Formula & Symmetry & Case & Functional & Result \\
\hline
MnAl & #221 & - & HSE06 & magnetic moment 1.84 μB/atom \\
In4Al2NAs5 & #156 & -3% (0001) biaxial strain & HSE06 & calculated Eg 0.00 eV \\
A7 P & #166 & under uniaxial strain of +1% in the [1-100] direction, other dimensions fixed & PBEsol+D3(BJ) & electronic density of states near the Fermi level (within about 0.2 eV) 0.174 states/eV per atom; average vF 6.349 10⁵ m/s \\
BaRa2Al3Si3H3 & #146 & - & r2SCAN & a-axis lattice constant 7.528 angstrom; unit-cell parameter c 16.21 angstrom; crystal density 4.744 g/cm3; mean nearest-neighbour (NN) spacing 2.152 angstrom \\
HfGeO4 & #8 & - & MACE-MPA-0 (machine-learned potential) & formation energy -2.63 eV per atom \\
HfNiSi3 & #10 & +1.6% (100) biaxial strain & r2SCAN & longest Ni–neighbour distance in the first coordination sphere 2.234 angstrom; strain along the (100) plane normal -1.051 % \\
Ni3C & #182 & +2.25% (10-10) biaxial strain & LDA & electronic density of states near the Fermi level (within about 0.2 eV) 0.650 states/eV per atom \\
Mg4Zn3O7 & #160 & - & PBEsol & hole effective mass mh* harmonically averaged over directions 1.198 m_0; total energy with respect to the R-3m configuration with 14% unlike-atom pairs -1.405 meV/atom \\
ordered BiSbSe1.5Te1.5 & #166 & R-3m site ordering, fraction of unlike pairs = 20% & AK13 & conduction-band effective mass 0.33 m_0 \\
Mg2PSb3 & Cmc21 & - & TPSSh & calculated Eg 0.63 eV \\
Pd2AgCu3 & #139 & - & r²SCAN+D3(BJ) & electronic density of states near the Fermi level (within about 0.4 eV) 0.261 states/eV per atom \\
C14H16Cu2N8S4 & #2 & at a pressure of 2 GPa & rVV10 & frequency of the lowest Γ-point optical mode (negative values denote imaginary frequencies) 69.33 cm-1 \\